Calculated properties

Compound, Symmetry, Case, Theory, Result
F₇PSi, "P2₁3, #198", (210)-oriented surface, r2SCAN+rVV10, IP 8.03 eV
Fe3RhO6, R3, "double counting: following, bands: pbesol, kelvin: 600, wavelength: 633", "PBEsol+DMFT at 600 K with no U on the anions, paramagnetic, at long wavelengths", n(ω→0) from DMFT 2.45
O₁₅Ta₃V₅, "P1̄, #2", -, r2SCAN+U, net magnetic moment μ 0.43 μ_B/atom
iodine trichloride, "Pnma, #62", -, HSE06+D3, net magnetic moment μ 0.00 μ_B/atom